Formula, Case, Theory, Remark, Mean aluminum–host bond length in the ninth atomic layer [Å]
clean 2×1-reconstructed diamond(001), "neutral Al atom on C's site, 1.01 nm² surface cell", r²SCAN+rVV10, its electronic state is in doubt, 2.10